Calculated properties

| compound | case | functional | remark | result |
|---|---|---|---|---|
| isolated slab with 6 metal-atom layers built from bulk P42/nmc HfO2 in the (101) orientation | Miller indices referred to a 3.6 × 3.6 × 5.2 Å cell, clean surfaces, 2 Y substituting for Hf and 1 O vacancy per 45 Å² cell, dopants in the central layers | PBEsol on r2SCAN+rVV10 geometries | not checked against measurements; the doped film is only metastable | solution energy relative to bixbyite Y2O3 and monoclinic HfO2 -0.202 eV per Y; doping-induced change in vacuum-level offset (absolute value) 0.37 eV |
| substrate-free ZrO2 film 6 cation layers thick, cut parallel to the (-111) plane of the monoclinic P21/c crystal | clean film with 2 Y on the Zr sublattice and 1 O vacancy per cell (A = 44 Å²), Y in the cation layer nearest the vacuum | r2SCAN+rVV10 | not checked against measurements | solution energy relative to bixbyite Y2O3 and monoclinic ZrO2 -0.306 eV per Y; change in vacuum-level offset upon doping (face nearer the dopants minus far face) -1.05 eV |